Calculated properties

amorphous InGaZnO4 with a low mass density of 5.24 g cm⁻³, Ga atom (bonded to 4 O; 3.56 Å from the defect) at an O vacancy holding one H (charge +1; as H on metal; the missing O was bonded to 2 Ga and 1 Zn; nearest metals Ga at 1.8 Å, Ga at 1.9 Å, Zn at 2.6 Å, Zn at 3.0 Å and Zn at 3.2 Å); HSE06 on r2SCAN geometries (remark: such values missed their lab check; a learned potential made the glass); ⁷¹Ga C_Q 22.3 MHz